Computed values

According to CCSD(T)//ωB97X-D3(BJ), the Ta(OH)⁻ + Cl dissociation channel of electron attachment to an isolated TaCl(OH) molecule (remark: not checked against measurements; a ground state's spin is unsure) has a reaction threshold energy from thermochemistry at 0 K of 4.57 eV.

According to B2GP-PLYP-D3(BJ)//ωB97X-D3(BJ), the gas-phase dissociative electron attachment e⁻ + MoCl4(OiPr) → MoCl4⁻ + OiPr (remark: not checked against measurements) has a reaction threshold energy from thermochemistry at 0 K of 0.06 eV.

At the ωB97M-V//ωB97X-D3(BJ) level, the gas-phase ion-pair formation e⁻ + InHEt → InH⁻ + C2H5⁺ + e⁻ (remark: not checked against measurements) shows a reaction threshold energy from thermochemistry at 0 K of 8.66 eV.

According to r2SCAN-D4//ωB97X-D3(BJ), the gas-phase dissociative electron attachment e⁻ + MgCl(OMe) → Mg(OMe)⁻ + Cl (remark: not checked against measurements) has a reaction threshold energy from thermochemistry at 0 K of 3.64 eV.

According to r2SCAN-D4//ωB97X-D3(BJ), the SiF(NH2)2 + F⁺ + 2e⁻ channel in the electron ionization of gas-phase SiF2(NH2)2 (remark: not checked against measurements) has a reaction threshold energy from thermochemistry at 0 K of 24.41 eV.

According to r2SCAN-D4//ωB97X-D3(BJ), the gas-phase dissociative electron attachment e⁻ + Ir(C5Me5)(C2H4)2 → Ir(C2H4)2 + C5Me5⁻ (remark: not checked against measurements) has a reaction threshold energy from thermochemistry at 0 K of 2.47 eV.

At the CCSD(T)//ωB97X-D3(BJ) level, the gas-phase dissociative ionization e⁻ + CF3CN → CF3C + N⁺ + 2 e⁻ (parent molecule: trifluoroacetonitrile) shows a reaction threshold energy from thermochemistry at 0 K of 23.62 eV.

At the CCSD(T)//ωB97X-D3(BJ) level, the gas-phase dissociative electron attachment e⁻ + AlH2(iBu) → AlH(iBu) + H⁻ (remark: not checked against measurements) shows a reaction threshold energy from thermochemistry at 0 K of 2.88 eV.

According to ωB97M-V//ωB97X-D3(BJ), the gas-phase dissociative ionization e⁻ + ZrF3(OH) → ZrF2(OH)⁺ + F + 2 e⁻ (remark: not checked against measurements) has a reaction threshold energy from thermochemistry at 0 K of 14.02 eV.

At the PBE0-D3(BJ)//ωB97X-D3(BJ) level, the gas-phase dissociative ionization e⁻ + WF5(NEtMe) → WF5 + NEtMe⁺ (rearranged) + 2 e⁻ (remark: not checked against measurements) shows a reaction threshold energy from thermochemistry at 0 K of 8.31 eV.

According to B2GP-PLYP-D3(BJ)//ωB97X-D3(BJ), the gas-phase dissociative ionization e⁻ + ZnEt(nBu) → ZnEt⁺ + nBu + 2 e⁻ (remark: not checked against measurements) has a reaction threshold energy from thermochemistry at 0 K of 9.75 eV.

According to B2GP-PLYP-D3(BJ)//ωB97X-D3(BJ), the gas-phase dissociative electron attachment e⁻ + HfClBr2 → HfClBr + Br⁻ (remark: not checked against measurements) has a reaction threshold energy from thermochemistry at 0 K of 1.33 eV.

At the B2GP-PLYP-D3(BJ)//ωB97X-D3(BJ) level, the gas-phase dipolar dissociation e⁻ + As(OH) → As⁺ + OH⁻ + e⁻ (remark: not checked against measurements; an atom's spin-orbit lowering may be too small) shows a reaction threshold energy from thermochemistry at 0 K of 11.14 eV.

According to B2GP-PLYP-D3(BJ)//ωB97X-D3(BJ), dissociative attachment of an electron to an isolated InF3(thf) molecule to give InF2(thf) and an atomic fluorine anion (thf: tetrahydrofuran) (remark: not checked against measurements) has a reaction threshold energy from thermochemistry at 0 K of 1.35 eV.

At the r2SCAN-D4//ωB97X-D3(BJ) level, the gas-phase electron-impact dissociative ionization SrI + e⁻ → Sr⁺ + I + 2e⁻ (remark: not checked against measurements; the neutral has a lower form) shows a reaction threshold energy from thermochemistry at 0 K of 8.66 eV.

At the CCSD(T)//ωB97X-D3(BJ) level, the gas-phase dissociative electron attachment e⁻ + GeOF → GeO + F⁻ (remark: not checked against measurements) shows a reaction threshold energy from thermochemistry at 0 K of -0.87 eV.